First-principles data

G₀W₀@HSE06 run on AgVP2S6 [P1] finished: smallest same-spin direct gap from G0W0 on top of HSE06 = 2.16 eV, CBM exchange splitting (G0W0, HSE06 starting point) = 0.96 eV, G₀W₀(HSE06) fundamental gap = 2.05 eV, valence band edge spin splitting (HSE06+G0W0) = 0.17 eV
r²SCAN+rVV10 run on As16S17 [P1], (012)-oriented surface finished: surface energy γ = 0.1 J m-2